DFT results

[r²SCAN+rVV10] ordered ZnSe0.5Te0.25S0.25 in I-42m: atomic volume = 22.9 Å^3/atom
[DFT-PBEsol] KMgAs in P63mc, (11-20) surface, 4.5 Å film: valence band maximum below the vacuum level = 3.00 eV
[MACE-MPA-0+D3(BJ) (machine-learned potential)] ordered MoS1.25Se0.75 in P3m1, point defect Sb_S (site 5 of 5), 1 in 15: substitution energy = 2.12 eV
[DFT (LDA)] AgNi(10-10) in R-3m, 3.9 Å film (remark: doubtful: it includes the strain energy of another functional's geometry): surface energy per unit area = 1.95 J/m2